| Formula | System | Method | Distance between the Cu-Zn neighbours that the load stretches most (at the highest stress) [Å] | Radius of the largest void, to the nearest nucleus (at the highest stress) [Å] | Largest lateral slip between neighbouring atoms (at the highest stress) [Å] |
|---|---|---|---|---|---|
| fcc Cu Σ5(210)[001] symmetric tilt grain boundary with substitutional Zn | 30-site bicrystal (narrowest width 3.6 Å, GBs 12 Å apart) with one Zn per 0.14 nm² of GB, stretched normal to the GB plane at 0 K with the lateral cell vectors frozen, strain defined with respect to the clean GB cell's length | r2SCAN | 3.43 | 2.3 | 0.1 |